Simulation summary

Within HSE06, oxygen vacancy (V_O) in the vicinity of the Al₂O₃/Al₀.₂₅Ga₀.₇₅N(0001) interface (2.7 Å into the amorphous Al2O3 from interface 1, the Ga face, (0001), of Al0.25Ga0.75N against Al2O3, total charge +2, reaction: H in the O vacancy + H on a nearby anion → the vacancy + H2) (remark: one path at one site in one model; the products have a lower arrangement; not checked against measurements) is found to have a backward barrier of 0.60 eV and a reaction energy ΔE_r (E_FS − E_IS) of 0.57 eV.
The lithium-gold pair (Liᵢ–Au_Si) in Si (M_tot = 1 μ_B at q = -1, M_tot = 0 μ_B at q = -2) was studied in DD-r2SCAN + one-dimensional multiphonon theory with HSE06 coupling (remark: the carrier changes its orbital on the way; such values missed their lab check badly, and real capture can be far faster), where its direct nonradiative multiphonon electron capture cross section at T = 300 K, initial charge state -1 equals 1.1e-17 cm².
a single Pd adatom at an A step (with a square microfacet) of Ru(0001) was studied in PBEsol, where its E_step − E_terrace (adatom at the lower step edge) equals -1.025 eV.
HCOOH on the bare platinum (111) surface (undissociated, 0.94 molecules/nm²) was studied in vdW-DF2 (remark: the same calculation in r2SCAN+rVV10 missed its lab check), where its adsorption energy (negative if bound) equals -0.41 eV.
A manganese interstitial defect in zinc-blende SiC (charge state +2, 5 unpaired electrons, free-carrier scattering neglected, defect concentration 1 × 10²⁰ cm⁻³) was studied in HSE06 (partly with r2SCAN force constants) + T-matrix and Boltzmann transport (remark: the same calculation in r2SCAN missed its lab check on dopants that give free carriers; the defect's scattering is probably a little low; leaves out scattering by the defect's spin or reorientation; may not be converged in the phonon mesh), where its lattice thermal conductivity reduction at 300 K equals 58 % and its 1/κ_defective − 1/κ_pristine at 300 K equals 2.6 m K/kW.
Within transition-state theory on r2SCAN+rVV10, the reaction O-Zr(NMe2)3* → O-ZrH(NMe2)2* + MeN=CH2 (β-hydride elimination; following O-H* + Zr(NMe2)4 → O-Zr(NMe2)3* + HNMe2; the grafted Zr is bonded to two O of the surface) on hydroxylated monoclinic ZrO2(-111), with 4.5 bridging OH per nm² (1.33 nm² cell) (remark: not checked against measurements; the products lie above the transition state) is found to have a log₁₀ k at 100 °C (barrier crossing, k in s⁻¹) of -11.3, a log₁₀ k at 200 °C (barrier crossing, k in s⁻¹) of -6.3, a log₁₀ k at 300 °C (barrier crossing, k in s⁻¹) of -3.0 and a log₁₀ k at 400 °C (barrier crossing, k in s⁻¹) of -0.7.
Within HISS, interstitial F in a non-crystalline In-Ga-Zn mixed oxide (In:Ga:Zn = 10:1:1 by moles of metal) (site where it relaxes to a fluoride ion in charge state -1, F coordinated to two In atoms at 2.04 and 2.08 Å, E_F at the CBM, relative to ½F₂) (remark: a learned potential made the glass; not checked against measurements; one site in one model) is found to have a defect formation energy, q = -1 of -3.67 eV.
Within PBEsol, the band of the bend of OH bonded to Hf and Si (mixed with the Si-O stretch of O bonded to Hf and Si; one mode per cell) at the reacting site before the step O-HfCl(OH)2* + H2O → O-Hf(OH)3* + HCl (earlier: HfCl4 binds at O-H and loses Cl as HCl, then H2O replaces the grafted group's Cl with OH, releasing HCl (twice)) on Q³ α-cristobalite SiO₂(101) surface (4.9 SiOH nm⁻²) (simulation cell of 1.6 nm²) (remark: not checked against measurements; rough, from few k-points) is found to have a sum of the two in-plane components of the infrared intensity per cell of 380 km/mol.
Rh-site Cl at the [11̄0] symmetric tilt Σ3 (112) grain boundary in CsCl-type RhAl (Rh-site substitution at the loosest site, GB area per solute 0.87 nm²) was studied in r²SCAN (remark: not checked against measurements), where its bulk-to-segregation-site energy difference for the solute, substitutional in bulk RhAl as reference (negative = exothermic segregation) equals -0.34 eV.
the reaction Ir(Cp)* + O* → Ir(cyclo[CCHCHCHCH])* + OH* on Ir(100) was studied in optB88-vdW//rev-vdW-DF2 (remark: this method puts whole depositions too far uphill; an adsorbate's ring lies on the surface, and has nearly left its metal), where its reaction energy at infinite separation of the adsorbed species equals 0.27 eV.
Within a mean-field microkinetic model on optB88-vdW//rev-vdW-DF2 (worse than guessing on published processes), thermal ALD of rhodium on Rh(111) with Rh(N,N'-dimethylacetamidinate)(CO)₂ followed by CH₃CH₂OH (doses: 10 Pa for 2 s then 100 Pa for 10 s, with 5 s purges, Me-amd: N,N'-dimethylacetamidinate) (remark: this model missed its lab check; the model has no sink for the precursor's carbon, so any that stays limits growth; no growth of Rh, with solid C favoured; that may be false, as this functional puts deposition too far uphill) is found to have a net Rh atom uptake per ALD cycle at 100 °C of 0.00 atoms/nm² and a net Rh atom uptake per ALD cycle at 200 °C of 0.010 atoms/nm².
Within HSE06 on r2SCAN geometries, an O atom (bonded to 3 In and 1 Ga; 2.73 Å from the defect) at an O vacancy holding one H (charge +1; as H on metal; the missing O was bonded to 2 In, 1 Ga and 1 Zn; nearest metals Ga at 1.7 Å, In at 2.2 Å, In at 2.5 Å, Zn at 2.5 Å and Ga at 3.2 Å) in amorphous multicomponent oxide with In, Ga and Zn cations in a mole ratio of 2:1:3 (remark: such values missed their lab check; a learned potential made the glass) is found to have a nuclear quadrupole coupling constant C_Q of ¹⁷O of 3.92 MHz.